{"formula": "RuCoZnGe", "sg": "F-43m", "xc": "r2SCAN", "remark": "doubtful: it includes the strain energy of another functional's geometry", "formation energy [eV per atom]": -0.10}
{"formula": "MoCrN2", "sg": "P3m1, #156", "case": "m/n superlattice, m = 2, n = 2", "xc": "SevenNet-0 (machine-learned potential)", "formation energy [eV per atom]": -0.42}
{"formula": "Hf2N2IBr", "case": "sheet, bilayer, 0° twist, I atop Br", "xc": "PBE+D3(BJ)", "lattice constant a [Å]": 3.639, "mean distance to the nearest neighbour [Å]": 2.415, "height between the outermost atoms [Å]": 17.25, "spacing of the two layers' centres [Å]": 10.52}
{"formula": "MnP-type PdGe", "sg": "Pnma", "xc": "revPBE", "density of states within about 0.4 eV of the Fermi level [states/eV per atom]": 0.299}